DFT results

At the PBEsol ΔSCF on r²SCAN+rVV10 geometries level, an O atom (bonded to C and Al; accepting 2 H bonds from O) of intact adsorbed AlMe2(OiPr) on SiO2(101) (α-cristobalite, single SiOH: 4.9 nm⁻²) (surface coverage 0.61 nm⁻²) (remark: not checked against measurements) shows an O 1s core-electron binding energy shift (ΔCEBE) from O bonded to both C and Al in an isolated (CH3)2AlOCH(CH3)2 molecule of 0.06 eV.